DFT results

With rMS-RPBEl, we obtain for a neutral Zr-on-Zn antisite in ZrCu2Zn [Fm-3m] (32-atom cell, from the pure elements) (remark: doubtful: it includes the strain energy of another functional's geometry) an energy of formation of 1.80 eV. With r2SCAN+D3(BJ)-ATM, we obtain for a freestanding sheet of W₂Mo₃Se₁₀ an ionisation energy of 5.47 eV. With r2SCAN meta-GGA, we obtain for Co replacing Au (Co_Au) in CaYAuSeTe₂ [#63] (site fraction 1/6) (remark: doubtful: the run may have ended in a false, metastable or unconverged electronic or spin state) a substitutional energy of 0.37 eV. With r2SCAN meta-GGA, we obtain for Ta replacing Nb (Ta_Nb) (site 2 of 2) in Zr₃Nb₂MoN₆ [#156] (site fraction 1/8) a substitutional energy of 0.07 eV.